Simulation summary

crystal & space group & case & theory & remark & result \\
\hline
wurtzite copper iodide & P6$_{3}$mc & Te$_\text{I}$, substituted fraction x = 1/18 & DFT-PBE & doubtful & doped-site bond distance d$_{avg}$, averaged over the 4 nearest neighbours 2.510 Å \\
Zn$_{4}$RbAs$_{3}$ & P4/mmm & Ga$_\text{Zn}$, Ga doping level: 25% & DFT (r2SCAN) & - & doped-site bond distance d$_{avg}$, averaged over the 4 nearest neighbours 2.573 Å; ΔV$_{atom}$/V$_{atom}$ 3.983 % \\
ZnHgS$_{2}$ & P3m1 & Ga$_\text{Hg}$, substituted fraction x = 1/9 & DFT-PBEsol & doubtful & doped-site bond distance d$_{avg}$, averaged over the 4 nearest neighbours 2.324 Å \\
kesterite copper zinc tin sulfide & - & Ga$_\text{Zn}$, substituted fraction x = 1/4 & DFT-PBEsol & doubtful & doped-site bond distance d$_{avg}$, averaged over the 4 nearest neighbours 2.317 Å \\